Calculations on zincblende Si₀.₅Ge₀.₅ (F4̄3m) (biaxially strained by +0.75% in the (001) plane) with WC yield a hole eff. mass (directional harmonic avg.) of 0.115 mₑ.